DFT results

ordered Ga₀.₅Al₀.₅N [No. 156], (0001)-plane biaxial strain: +2% by PBE → cell volume per atom 11.5 Å³/atom
Si5Ge7 [Cm] by LDA → cell volume per atom 20.8 Å³/atom
In₂GaP₂As [No. 44] by PET-OMAD-S (machine-learned potential) → cell volume per atom 24.4 Å³/atom
Hf-Li compound HfLi [No. 187] by PET-OMat-S (machine-learned potential) → cell volume per atom 20.8 Å³/atom
W₂TeO₉ [No. 65] by PBE → cell volume per atom 15.1 Å³/atom
Li₂CuNbO₄ (lithium copper niobium oxide) [No. 187] by PBEsol → cell volume per atom 11.4 Å³/atom
Hf2Zr3TiN6 [Cm], +0.5% biaxial strain in the (001) plane by PBEsol → cell volume per atom 11.4 Å³/atom
ordered Zn₀.₅Hg₀.₅S [No. 160] by MACE-MPA-0 (machine-learned potential) → cell volume per atom 23.5 Å³/atom